{"formula": "Si(100)-(2×1):Cl with one Cl per dimer atom", "case": "etch step (*Ge)(*Si)(*SiCl)SiCl + HCl(g) → (*Ge)(*SiCl)SiCl2 + *SiH (HCl breaking the Si-Si back bond; Ge in place of one of the site's Si neighbours), simulation box with 1.18 nm² in-plane area", "xc": "rev-vdW-DF2//r2SCAN+rVV10", "remark": "not checked against measurements", "E_ads = E(surface + reactant) − E(surface) − E(reactant) [eV]": -0.14, "energy of reaction (infinitely separated reactants to product) [eV]": 0.08}
{"formula": "wurtzite-type AlN with magnesium substituted on 25% and hafnium on 25% of the cation sites", "case": "no applied stress, one SQS realization with cell contents Al24Mg12Hf12N48", "xc": "r2SCAN meta-GGA", "ε⊥(0) relative to c at fixed strain": 9.34, "clamped static relative permittivity along the c axis": 14.28}
{"formula": "amorphous SiO2 with 4.1 OH per nm²", "case": "Si atom (in C6H14NSi; bonded to N and 2 C, and to O of the surface) of the adsorbed product of the step O-H* + SiMe3(NC4H8) → O-SiMe2(NC4H8)* + CH4, coverage 0.69 per nm²", "xc": "r2SCAN on r2SCAN+rVV10 geometries", "remark": "one small patch, and a learned potential made the glass; the surface is metastable, as it has a lower form; the product may have lower forms", "Si Bader charge (ground state) [e]": 2.97, "Bader charge of Si with the core hole (hole charge included) [e]": 2.49, "screening electrons gained by the adsorbate with the core hole (Bader count, which overstates charge transfer)": 0.21}
{"formula": "aluminium nitride (AlN)", "case": "Al(i) defect, charge +2, spin 1/2, about C3v symmetry, nucleus: Al with 4 N at 1.83 to 2.21 Å and 1 Al at 2.41 Å, 2.41 Å from the atom with the most spin, mean of 3 alike", "xc": "PBEsol on HSE06 geometries", "remark": "this charge is never the stable one; the isotropic part lacks core polarization", "²⁷Al isotropic hyperfine coupling constant [MHz]": -7.35, "b(²⁷Al) = (A∥ − A_iso)/2 [MHz]": 4.44}
{"formula": "Nb(CH3)Cl* → NbCl* + CH3* on Si-terminated NbSi2(10-12)", "xc": "r2SCAN+rVV10//rev-vdW-DF2", "remark": "this method puts whole depositions too far uphill", "reaction energy relative to isolated adsorbed species, without coadsorbate interactions [eV]": -0.67}
{"formula": "gas-phase dissociative ionization e⁻ + ZnH(iPr) → Zn(iPr) + H⁺ + 2 e⁻", "xc": "PBE0-D3(BJ)//ωB97X-D3(BJ)", "remark": "not checked against measurements", "0 K thermochemical limit for the reaction [eV]": 16.72}
{"formula": "wurtzite GaN with Gd on 8.33% of the cation sites", "case": "(0001) film at +1% biaxial strain, one quasi-random Ga44Gd4N48 cell, single domain", "xc": "r2SCAN+rVV10", "remark": "not checked against measurements", "C11 [GPa]": 305, "C12 [GPa]": 123, "C13 [GPa]": 103, "C33 [GPa]": 321, "C44 [GPa]": 88}
{"formula": "gas-phase reaction Al(dmap)(CH3)2 → Al(CH3N(CH2)CH2CH(CH3)O)(CH3) + CH4", "case": "dmap: 1-dimethylamino-2-propoxide", "xc": "r2SCAN-D4//PBE0-D3(BJ)", "remark": "the same calculation in ωB97M-V missed its lab check on main-group barriers", "single-step activation enthalpy at 298 K [kJ mol⁻¹]": 222.6}